r2SCAN run on Be on Ni's site in amorphous Ni60Nb40, mean over sites (remark: a learned potential made the glass) finished: atomic magnetic moment of Be = 0 μB, shortest interatomic distance from Be = 2.15 Å